chlorinated rutile TiO2(110), with 2.6 terminal Cl and 2.6 bridging Cl per nm², etch step *TiCl + HF(g) → *TiCl-F + H (on 1 O) (HF splitting its H-F bond), 1.15 nm² cell
functional: HSE06-D3(BJ)//r²SCAN+rVV10
remark: not checked against measurements; a barrierless path may exist; a higher saddle may lie on the way; includes the strain of a crowded layer; sensitive to the slab's thickness; the saddle covers only a later part of the step; the saddle may be that of another motion
reaction barrier with respect to the adsorbed reactant: 0.33 eV
transition-state energy vs. reactants at infinite separation: -0.54 eV

H-Si(100) surface (2×1, 1 H on each dimer atom), etch step (*Si)2(*SiH)Si• + CH3F(g) → (*Si)2(*SiH)SiF + CH3(g) (the dangling bond taking F from CH3F), in-plane cell area of 1.18 nm²
functional: RPBE//r²SCAN+rVV10
remark: r2SCAN+rVV10 missed its lab check on barriers; semilocal DFT tends to lower or remove radicals' barriers
reaction barrier measured from the adsorbed initial state: 0.72 eV
relative TS energy (separated reactants = 0): 0.89 eV
Ea,rev (from adsorbed products): 1.54 eV
overall activation energy (maximum energy rise from any state to any later state, desorption included): 0.89 eV

(101) surface of α-cristobalite SiO2 with 4.9 Q³ silanols per nm², reaction O-AlMe(OiPr)* + NH2 → O-Al(OiPr)(CH2)* + NH3 (hydrogen abstraction by a radical; following O-H* + AlMe2(OiPr) → O-AlMe(OiPr)* + CH4; the grafted Al is bonded to one O and one OH of the surface), simulation cell of area 1.63 nm²
functional: HSE06-D3(BJ)//r²SCAN+rVV10
remark: not checked against measurements; a higher saddle may lie on the way; a lower path may exist; depends by tenths of an eV on whether the radical is hydrogen-bonded; depends on whether the radical takes a hydrogen bond
ΔE‡ relative to the adsorbed reactants: 0.95 eV

hydroxylated rutile SnO2(110), with 4.7 terminal OH and 4.7 bridging OH per nm², reaction O-H* + O-Sn(OH)3* → (O)2Sn(OH)2* + H2O (condensation; following O-H* + SnCl4 → O-SnCl3* + HCl and then O-SnCl3* + H2O → O-SnCl2(OH)* + HCl and then O-SnCl2(OH)* + H2O → O-SnCl(OH)2* + HCl and then O-SnCl(OH)2* + H2O → O-Sn(OH)3* + HCl; the grafted Sn is bonded to one O and one OH of the surface), 1.29 nm² cell
functional: rev-vdW-DF2//r²SCAN+rVV10
remark: not checked against measurements; sensitive to the slab's thickness
activation energy: 0.00 eV
overall activation energy, largest rise from any state to a later one, with desorption included: 1.06 eV

otherwise H-terminated Ge(110), reaction GeCl2(g) → GeCl2* (addition to dangling bonds; the Ge atom bridges the two sites) at two bonded surface atoms (bare Ge and bare Ge), surface supercell of 1.36 nm²
functional: HSE06-D3(BJ)//r²SCAN+rVV10
remark: r2SCAN+rVV10 missed its lab check on barriers; a barrierless path may exist; a lower path may exist
activation energy with respect to the adsorbed reactant: 0.19 eV
saddle-point energy relative to the separated reactants: -0.82 eV
barrier for the reverse reaction: 0.27 eV

TiN(100) surface without adsorbates, reaction Zr(NEtMe)4 → Zr(NEtMe)3* + NEtMe* (dissociative adsorption), surface supercell of 1.16 nm²
functional: rev-vdW-DF2//r²SCAN+rVV10
remark: r2SCAN+rVV10 missed its lab check on barriers; a higher saddle may lie on the way; crowded by its periodic images; the saddle covers only a later part of the step
activation energy with respect to the adsorbed reactant: 1.04 eV
saddle-point energy relative to the separated reactants: -1.45 eV
max(Ej − Ei) over all states i and later states j of the reaction path: 1.04 eV

fluorinated (-111) facet of m-ZrO2 carrying 18.0 F per square nanometre, ligand transfer F* + BBr3 → Br* + BFBr2, which hands Br to a top Zr atom (originally bonded to 5 F and 3 O), cell area 1.33 nm²
functional: rev-vdW-DF2//r²SCAN+rVV10
remark: r2SCAN+rVV10 missed its lab check on barriers; a higher saddle may lie on the way; the starting site has a lower form; the surface is metastable, as it has a lower form
reaction barrier with respect to the adsorbed reactant: 0.51 eV
transition-state energy vs. reactants at infinite separation: 0.15 eV
reverse reaction barrier with an intermediate as the initial state: 0.16 eV

otherwise clean 2×2-reconstructed GaAs(111)A, reaction AsH2C(CH3)3(g) + CH3* → AsHC(CH3)3* + CH4(g) (exchange with a surface group; the molecule's H atom bonds to the surface group's C atom, and the rest of the molecule stays on the surface) at a surface Ga atom, neighbouring As site occupied by H, cell area 1.66 nm²
functional: r²SCAN+rVV10
remark: not checked against measurements
activation energy with respect to the adsorbed reactant: 1.11 eV
saddle-point energy relative to the separated reactants: 0.20 eV
Ea,rev (from adsorbed products): 1.41 eV

amorphous HfO2 with 6.7 OH per nm², reaction O-H* + Si2Cl6 → O-Si(SiCl3)Cl2* + HCl (first ligand exchange; SiCl3 = trichlorosilyl), 1.19 nm² cell
functional: rev-vdW-DF2//r²SCAN+rVV10
remark: r2SCAN+rVV10 missed its lab check on barriers; a lower path may exist; one patch of a glass that a learned potential made; other bonds change too; the saddle covers only part of the step
ΔE‡ relative to the adsorbed reactants: 0.65 eV
relative energy of the TS (separated reactants = 0): -0.84 eV
barrier for the reverse step from an intermediate: 0.12 eV
overall activation energy (maximum energy increase from any state to any later state, including desorption): 0.72 eV

NH2/NH-terminated β-Si3N4(0001) (6.0 and 6.0 nm⁻², respectively), etch step (*N)2SiF2 + HCl(g) → (*N)SiClF2 + *NH (HCl breaking the Si-N back bond; once the site has reacted with 1 HF; the site also has a dative bond to *NH2), cell area 1.50 nm²
functional: HSE06-D3(BJ)//r²SCAN+rVV10
remark: r2SCAN+rVV10 missed its lab check on barriers; a higher saddle may lie on the way; a lower path may exist
reaction barrier with respect to the adsorbed reactant: 3.06 eV
transition-state energy vs. reactants at infinite separation: 1.96 eV
reverse activation barrier, Ea,rev: 1.77 eV

α-Al2O3(0001) hydroxylated to 15.3 bridging OH/nm², reaction O-H* + O-Ta(OH)4* → (O)2Ta(OH)3* + H2O (condensation; following O-H* + TaCl5 → O-TaCl4* + HCl and then O-TaCl4* + H2O → O-TaCl3(OH)* + HCl and then O-TaCl3(OH)* + H2O → O-TaCl2(OH)2* + HCl and then O-TaCl2(OH)2* + H2O → O-TaCl(OH)3* + HCl and then O-TaCl(OH)3* + H2O → O-Ta(OH)4* + HCl; the grafted Ta is bonded to one O and two OH of the surface), simulation cell of area 1.37 nm²
functional: HSE06-D3(BJ)//r²SCAN+rVV10
remark: not checked against measurements
activation energy: 0.54 eV
activation barrier for the reverse reaction, starting from the adsorbed products: 0.11 eV
overall activation energy (maximum energy increase from any state to any later state, including desorption): 0.68 eV

RuAl(110) with 6.0 Cl per nm² on its terrace, etch step *RuCl + *Cl → RuCl2(g) (the Ru is an adatom, and takes Cl from the terrace), 1.00 nm² cell
functional: RPBE//r²SCAN+rVV10
remark: not checked against measurements; its electronic state is in doubt; r2SCAN+rVV10's magnetism here may be an artefact
activation energy: 0.84 eV
reverse activation barrier relative to the adsorbed products: 0.62 eV

H-saturated diamond(110), reaction Cl(g) + H* → HCl(g) (abstraction by a radical) at a surface C atom, surface supercell of 1.07 nm²
functional: HSE06-D3(BJ)//r²SCAN+rVV10
remark: r2SCAN+rVV10 missed its lab check on barriers; its electronic state is in doubt; no saddle was found; the surface has already gained unpaired spins
activation energy with respect to the adsorbed reactant: 0.53 eV

GaN(0001):Cl (3 Cl per 4 top Ga), etch step *GaCl2 + HCl(g) → *GaCl2-Cl + H (on 1 N), where Cl is shared with Ga and Ga (HCl splitting its H-Cl bond), cell area 1.05 nm²
functional: ωB97M-V//r²SCAN+rVV10
remark: not checked against measurements; a higher saddle may lie on the way; a lower path may exist; the polar slab has an unscreened field; the saddle covers only a later part of the step
reaction barrier with respect to the adsorbed reactant: 2.27 eV
transition-state energy vs. reactants at infinite separation: 2.07 eV
largest cumulative energy rise between any state and a later one on the reaction pathway: 2.27 eV

LaF3(0001), ligand transfer F* + SiHCl3 → Cl* + SiHFCl2, which hands Cl to a top La atom (originally bonded to 9 F), 1.33 nm² cell
functional: HSE06-D3(BJ)//r²SCAN+rVV10
remark: r2SCAN+rVV10 missed its lab check on barriers; a higher saddle may lie on the way; other bonds change too
reaction barrier with respect to the adsorbed reactant: 0.16 eV
transition-state energy vs. reactants at infinite separation: -0.72 eV
reverse activation barrier relative to the adsorbed products: 0.52 eV

a-Hf2Si2O5N2, reaction Hf-O + H2 → Hf-H + H-O of one molecule with one Hf-O bond, at the bond with the lowest TS energy found
functional: rev-vdW-DF2 on r²SCAN+rVV10 geometries
remark: barely checked against measurements; a learned potential made the glass; probably about 0.2 eV too low, to judge by coupled cluster on molecules; the search is unsure in glasses with a metal; the attacked bond doesn't fully break; a higher saddle may lie on the way
energy barrier relative to the most stable pre-reaction complex at the bond: 0.94 eV